First-principles data

At the RPBE ΔSCF on r2SCAN+rVV10 geometries level, a surface W atom (bonded to H and 10 W; level with the adsorbate-free surface's top heavy atom; one of 2 alike) beside the adsorbed product of the step NMe2* → MeN=CH2* + H* (earlier: NMe2 is adsorbed alone) on clean W(110) surface (coverage 0.88 × 10¹⁴ cm⁻²) (remark: its lab check passed, but had no case like this; the product may have lower forms) shows a W 4f7/2 core-level binding energy (CLBE, Fermi-level reference, aligned to one measured peak) of 31.20 eV and a W 4f7/2 CLS relative to the substrate component of -0.19 eV.